compound, symmetry, theory, result
ordered ScSe0.5S0.5, P63/mmc, PET-OMat-S (machine-learned potential), G_VRH 52.07 GPa; isotropic Young's modulus in the Voigt–Reuss–Hill (VRH) scheme 131.2 GPa; total-energy difference E − E_R3m -33.94 meV per atom; ν_VRH 0.260; v_L (polycrystal) 6.077 km s⁻¹; polycrystalline shear wave velocity 3.459 km s⁻¹
CaYSbS, R3m, PET-OMAD-S (machine-learned potential), G_VRH 34.72 GPa; isotropic Young's modulus in the Voigt–Reuss–Hill (VRH) scheme 86.43 GPa; C11 95.77 GPa; C12 30.61 GPa; C13 40.54 GPa; C33 93.55 GPa
Ta4Nb2MoW5, I4mm, PET-OMat-S (machine-learned potential), "G_VRH 61.86 GPa; isotropic Young's modulus in the Voigt–Reuss–Hill (VRH) scheme 170.3 GPa; highest Γ-point phonon frequency of the simulation cell 235.4 cm-1; energy of mixing ΔE_mix (reference states: Ta2NbMo3 and Ta2NbW3, both in space group P4/mmm) 0.173 meV per atom; ν_VRH 0.377; v_L (polycrystal) 4.478 km s⁻¹"
Pd5AuCu2, I4/mmm, MACE-MPA-0 (machine-learned potential), G_VRH 48.54 GPa; isotropic Young's modulus in the Voigt–Reuss–Hill (VRH) scheme 130.9 GPa; C11 226.4 GPa; C12 72.39 GPa; C13 127.9 GPa; C33 187.6 GPa
ordered ScIn0.5Ga0.5O3, P-3m1, MACE-MPA-0+D3(BJ) (machine-learned potential), G_VRH 44.20 GPa; isotropic Young's modulus in the Voigt–Reuss–Hill (VRH) scheme 121.1 GPa; C11 230.3 GPa; C12 188.2 GPa; C13 81.11 GPa; C33 245.6 GPa
TaW2Ru, F-43m, PET-OMat-S (machine-learned potential), G_VRH 105.5 GPa; isotropic Young's modulus in the Voigt–Reuss–Hill (VRH) scheme 279.2 GPa; C11 398.6 GPa; C12 194.5 GPa; C44 107.9 GPa; ν_VRH 0.323
BaGaSiF, P4/nmm, PBEsol, G_VRH 18.02 GPa; isotropic Young's modulus in the Voigt–Reuss–Hill (VRH) scheme 48.37 GPa; C11 80.30 GPa; C12 53.06 GPa; C13 34.37 GPa; C33 64.31 GPa
Cu2PbSTeSe, P21, PET-MAD-S 1.6 (machine-learned potential), G_VRH 7.97 GPa; isotropic Young's modulus in the Voigt–Reuss–Hill (VRH) scheme 22.78 GPa; ν_VRH 0.429; v_L (polycrystal) 3.185 km s⁻¹; polycrystalline shear wave velocity 1.126 km s⁻¹; Debye temperature from elastic wave velocities 129.9 K
Sc2CuAl3, R-3m, MACE-MPA-0 (machine-learned potential), G_VRH 66.46 GPa; isotropic Young's modulus in the Voigt–Reuss–Hill (VRH) scheme 163.2 GPa; C11 189.5 GPa; C12 56.75 GPa; C13 52.15 GPa; C33 199.6 GPa
BaSrZnP2, Cmc21, PET-OMat-S (machine-learned potential), G_VRH 19.69 GPa; isotropic Young's modulus in the Voigt–Reuss–Hill (VRH) scheme 49.72 GPa; ν_VRH 0.262; v_L (polycrystal) 3.788 km s⁻¹; polycrystalline shear wave velocity 2.150 km s⁻¹; Debye temperature from elastic wave velocities 235.9 K
Fe2CoGe, P4/mmm, PET-OMat-S (machine-learned potential), G_VRH 51.24 GPa; isotropic Young's modulus in the Voigt–Reuss–Hill (VRH) scheme 138.1 GPa; C11 168.6 GPa; C12 146.1 GPa; C13 124.0 GPa; C33 237.5 GPa
CuBi2VO6, C2/m, PET-OMat-S (machine-learned potential), G_VRH 33.30 GPa; isotropic Young's modulus in the Voigt–Reuss–Hill (VRH) scheme 89.92 GPa; ν_VRH 0.350; v_L (polycrystal) 4.249 km s⁻¹; polycrystalline shear wave velocity 2.041 km s⁻¹; Debye temperature from elastic wave velocities 290.1 K
KHCl2, I4/mcm, PBEsol, G_VRH 8.46 GPa; isotropic Young's modulus in the Voigt–Reuss–Hill (VRH) scheme 21.43 GPa; C11 30.05 GPa; C12 15.27 GPa; C13 7.70 GPa
Hg2Sn2BiAs3, C2, PET-OMAD-S (machine-learned potential), "G_VRH 14.13 GPa; isotropic Young's modulus in the Voigt–Reuss–Hill (VRH) scheme 37.06 GPa; highest Γ-point phonon frequency of the simulation cell 208.8 cm-1; energy of mixing ΔE_mix (reference states: HgSnAs2 and HgSnBi2, both in space group I-42d) 11.34 meV per atom; ν_VRH 0.311; v_L (polycrystal) 2.611 km s⁻¹"
Ag2ZnSnTe4, I-42m, PBEsol, G_VRH 14.74 GPa; isotropic Young's modulus in the Voigt–Reuss–Hill (VRH) scheme 40.02 GPa; C11 58.02 GPa; C12 39.90 GPa; C13 41.01 GPa; C33 60.48 GPa
Pb3Cd2SeTe4, R-3m, PBEsol, G_VRH 20.80 GPa; isotropic Young's modulus in the Voigt–Reuss–Hill (VRH) scheme 54.93 GPa; C11 79.12 GPa; C12 35.86 GPa; C13 40.20 GPa; C33 69.07 GPa